Formula  Symmetry  System  Method  Computed band gap [eV]
Cd4SnS5  No. 139  at 1 GPa  rev-vdW-DF2  0.0